Computed values

* ZnIrHf (Cmcm): r2SCAN minimum anti-site pair energy 1.95 eV